First-principles data

CuSb2U (space group P4/nmm)
functional: DFT-PBEsol
N(E) within ~0.2 eV of E_F: 1.882 states/eV per atom
spin polarization near the Fermi level: 83.78 %
maximum site-projected spin moment: 2.110 μB

Au2CTa2 (space group R-3m)
functional: DFT-HSE06
N(E) within ~0.2 eV of E_F: 0.312 states/eV per atom
Hill shear modulus: 61.29 GPa
aggregate Young's modulus Y (VRH): 166.9 GPa
elastic modulus C11: 269.3 GPa
elastic modulus C12: 162.7 GPa
elastic modulus C13: 161.3 GPa

BaNiO6SbSr (space group F-43m), -2% (001) biaxial strain
functional: DFT-PBEsol
N(E) within ~0.2 eV of E_F: 0.174 states/eV per atom
strain energy per atom: 10.28 meV/atom
⟨σ_∥⟩ (tension positive): -6.702 GPa

Co3Ni2Si5 (space group C2/m)
functional: DFT-PBEsol
N(E) within ~0.2 eV of E_F: 0.508 states/eV per atom